Computed values

r²SCAN predicts that tetragonal Ag<sub>4</sub>AlSn [P4/mmm, No. 123] has a states at Fermi level with spin-orbit coupling of 0.21 per eV per atom.